OH-terminated α-cristobalite SiO2(101) with 4.9 single Si-OH groups per nm², band of the bend of OH bonded to Si (mixed with the Si-O stretch of OH bonded to Si; motion of the slab's own bonds; the 3rd highest in wavenumber of 3 such; one mode per cell) at the reacting site before the step B-O-H* + HfCl4 → B-O-HfCl3* + HCl (earlier: BCl3 binds at O-H and loses Cl as HCl, then H2O replaces the grafted group's Cl with OH, releasing HCl (twice)), 1.6 nm² surface cell / r2SCAN+rVV10 (remark: such values missed their lab check in r2SCAN+rVV10) / harm. freq.: 884 cm⁻¹